Calculated properties

crystal; symmetry; case; theory; remark; result
InAl4P4As; I-4; on the lattice of GaAl4P4As; r2SCAN; -; "polycrystalline shear modulus in the Voigt-Reuss-Hill approximation 47.05 GPa; E_VRH 122.1 GPa; C11 152.7 GPa; C12 68.06 GPa; C13 80.04 GPa"
Zr5TaRu8Ga2; P2/m, #10; +2.4% (100) biaxial strain; HSE06; -; "DOS within ~0.4 eV of EF 0.236 states/eV per atom; strain energy Es 20.07 meV/atom; average in-plane normal stress (+ tensile, − compressive) 8.074 GPa"
La5As4Bi; R-3m, #166; -; SevenNet-l3i5 (machine-learned potential); -; "polycrystalline shear modulus in the Voigt-Reuss-Hill approximation 28.55 GPa; E_VRH 74.15 GPa; C11 95.84 GPa; C12 37.11 GPa; C13 49.67 GPa; C33 87.24 GPa"
Cd3SiS2F6; P-3m1, #164; -; rev-vdW-DF2; -; formation energy -2.01 eV per atom
C3H8ClNO4; P21/c, #14; P = 2 GPa; r2SCAN+D3(BJ); -; me* 1.31 m_0
C6H5BrN2; P-1, #2; P = 1 GPa; r2SCAN+D4; doubtful; me* 3.00 m_0
Co2PtAl3; P3m1, #156; -; PBEsol+DMFT; -; calculated band-gap energy 0.00 eV
InAlB2N4; I-42m, #121; -; PBEsol; -; me* 0.34 m_0